Simulation summary

formula, symmetry, case, functional, remark, result
kotulskite (PdTe), P63/mmc, -1.5% uniaxial strain along [0001], HISS, -, density of states within about 0.2 eV of the Fermi energy 0.371 states/eV per atom; mean magnitude of the group velocity on the Fermi surface 7.143 10⁵ m/s; energy relative to the unstrained structure 1.773 meV per atom; uniaxial stress (tension positive) -1.828 GPa
Rb2PdAsP, P21/m, -1.2% biaxial strain in the (001) plane, DFT-HSE06, -, calculated band-gap energy 1.68 eV
Co5Ti, Amm2, -, PBEsol+DMFT, -, largest long-lived d-shell local moment in the paramagnetic state 0.480 μ_B; instantaneous d-shell moment (maximum over sites) 1.617 μ_B; ratio of the quasiparticle effective mass to the band mass 1.770
Ti2VC3, P-3m1, -, PET-OMAD-S (machine-learned potential), -, lowest optical-branch frequency at the BZ center (negative for an imaginary mode) 195.2 cm-1
LaRu2SiAs, I4mm, -, r2SCAN+SOC, -, average volume per atom 18.2 Å³/atom
Cs2I5Cl, R-3m, -, DFT-r2SCAN, -, hole eff. mass (directional harmonic avg.) 1.954 m_0; maximum phonon frequency at Γ (simulation cell) 167.3 cm-1; mixing energy relative to CsCl3 and CsI3 in the R-3m structure 56.78 meV per atom
Fr2NbOF5, I4mm, uniaxial [100] strain of -3%, DD-r2SCANH, -, calculated direct band gap 9.191 eV
Y3Cu2Al, P4/mmm, -, SevenNet-l3i5 (machine-learned potential), -, heat of formation -0.31 eV per atom
In4GaP4Sb, Imm2, at p = 3 GPa, DFT-HSE06, -, calculated band-gap energy 1.00 eV
Pt3Se4Te2, P3m1, uniaxial [11-20] strain of +1.6%, OFR2, -, density of states within about 0.2 eV of the Fermi energy 0.319 states/eV per atom
Sc3Rb2CuO6, C2/m, -, DFT-HSE06, doubtful: two programs disagree under PBEsol, avg. distance from Cu to its 2 NNs 2.024 angstrom
HfZrN2, P-3m1, -, DFT-r2SCAN, -, basal-plane resistivity due to electron-phonon scattering at 300 K 34.71 μΩ cm; phonon-limited electrical resistivity ρc at 300 K 9.238 μΩ cm; λ 0.424; electron mean free path λ (300 K) 7.984 nm